crystal	symmetry	system	functional	out-of-plane strain normal to (001) [%]
ZnGeSn2N4	I-4	-1.6% biaxial strain in the (001) plane	DFT (PBEsol)	2.244
Cu₃Se₂	P4̄2₁m	+1.5% biaxial strain in the (001) plane	DFT (PBEsol)	-1.845